HSE06 hybrid DFT run on intermetallic Sc5RuPd4 (P4/mmm) finished: lowest zone-center optical phonon frequency (negative if imaginary) = 50.28 1/cm
SevenNet-0 (machine-learned potential) run on PtNiAl2 (Fm-3m) finished: lowest zone-center optical phonon frequency (negative if imaginary) = 10.86 1/cm
MACE-MPA-0+D3(BJ) (machine-learned potential) run on Al6As5Sb (Pm) finished: lowest zone-center optical phonon frequency (negative if imaginary) = 59.09 1/cm
DFT (PBEsol) run on lithium magnesium aluminum selenide LiMg2AlSe4 (I-4) finished: lowest zone-center optical phonon frequency (negative if imaginary) = 73.75 1/cm, average ε∞ = 4.942, static refractive index n(0) averaged over directions = 2.223, refractive index difference ne − no = -0.006